DFT results

We ran RPBE on Si substituting for Ni at the Σ5 (210)[001] symmetric tilt grain boundary in CsCl-type NiAl (one solute atom per 0.73 nm²) (remark: not checked against measurements) and found that its E_seg at the most stable segregation site, relative to a substitutional site in bulk NiAl (negative if bound) is -1.18 eV.